cubic NiPdSi [F-43m]
functional: PBEsol
electronic density of states near the Fermi level (within about 0.2 eV): 0.589 states/eV per atom
mean magnitude of the group velocity on the Fermi surface: 6.844 10⁵ m/s
C11: 192.5 GPa
C12: 164.4 GPa
C44: -7.15 GPa

tetragonal Al3NiRhCo [P4mm], constrained to the IrRhNiAl3 lattice
functional: PBE
electronic density of states near the Fermi level (within about 0.2 eV): 0.415 states/eV per atom
spin polarization P close to the Fermi level: 15.28 %
highest spin magnetic moment among all atomic sites: 0.549 μ_B

orthorhombic GeSn4C [Imm2]
functional: r2SCAN
electronic density of states near the Fermi level (within about 0.2 eV): 0.290 states/eV per atom

trigonal Al2YTiO6 [P-3m1]
functional: LDA
remark: doubtful: the average over energy may be far from the value at the Fermi level itself, and can even change the other way
electronic density of states near the Fermi level (within about 0.2 eV): 0.327 states/eV per atom

VMo2Si6 [Fmmm], +3% biaxial strain in the (100) plane, other dimensions held
functional: PBE
electronic density of states near the Fermi level (within about 0.2 eV): 0.370 states/eV per atom
total energy per atom referenced to zero strain: 35.33 meV atom⁻¹
half-trace of the in-plane stress tensor (compression negative): 13.08 GPa

trigonal NbNaO2 [P3m1]
functional: SCAN
electronic density of states near the Fermi level (within about 0.2 eV): 0.495 states/eV per atom

alpha-WSi2, biaxially strained by -3.6% in the (001) plane, cell otherwise fixed
functional: WC
electronic density of states near the Fermi level (within about 0.2 eV): 0.092 states/eV per atom
total energy per atom referenced to zero strain: 66.87 meV atom⁻¹
half-trace of the in-plane stress tensor (compression negative): -24.00 GPa

hexagonal PdGe [P63/mmc]
functional: vdW-DF-C09
remark: doubtful: it relaxed to a cell whose proportions differ from the given one's by over 8%
electronic density of states near the Fermi level (within about 0.2 eV): 0.377 states/eV per atom
mean magnitude of the group velocity on the Fermi surface: 9.137 10⁵ m/s

cubic Fe4TaCa [F-43m], under biaxial strain of +2% in the (001) plane
functional: PBEsol
electronic density of states near the Fermi level (within about 0.2 eV): 0.748 states/eV per atom
spin polarization P close to the Fermi level: 13.91 %
highest spin magnetic moment among all atomic sites: 1.747 μ_B
half-trace of the in-plane stress tensor (compression negative): 3.549 GPa

tetragonal TiNbSr2O6 [P4/mmm], biaxially strained by -1.5% in the (001) plane, cell otherwise fixed
functional: AM05+U
electronic density of states near the Fermi level (within about 0.2 eV): 0.183 states/eV per atom

Fe5NiSnGe [Amm2]
functional: TPSS
electronic density of states near the Fermi level (within about 0.2 eV): 0.615 states/eV per atom
spin polarization P close to the Fermi level: -10.20 %
highest spin magnetic moment among all atomic sites: 2.394 μ_B

cubic Co3Fe5 [Im-3m], under biaxial strain of +1.6% in the (001) plane
functional: r2SCAN+rVV10
electronic density of states near the Fermi level (within about 0.2 eV): 0.261 states/eV per atom
spin polarization P close to the Fermi level: 0.88 %
highest spin magnetic moment among all atomic sites: 2.866 μ_B

AlBNSb [Pmm2]
functional: PBE+D3(BJ)
electronic density of states near the Fermi level (within about 0.2 eV): 0.243 states/eV per atom

orthorhombic NiFe5 [Cmmm]
functional: PBEsol
electronic density of states near the Fermi level (within about 0.2 eV): 1.042 states/eV per atom
spin polarization P close to the Fermi level: 14.14 %
highest spin magnetic moment among all atomic sites: 2.342 μ_B

tetragonal AgPtTi2 [P4/mmm]
functional: RPBE
electronic density of states near the Fermi level (within about 0.2 eV): 1.373 states/eV per atom

MoTaS4, two-dimensional structure
functional: RPBE
electronic density of states near the Fermi level (within about 0.2 eV): 0.449 states/eV per atom